Calculated properties

[strained cells' levels (r2SCAN, without spin-orbit coupling)] Ga2SiTe (I-42d): conduction-band deformation potential = 2.4 eV
[DFT (r2SCAN)] Sr2OsTaO6 (C2/m), (100) surface: surface formation energy = 1.35 J m-2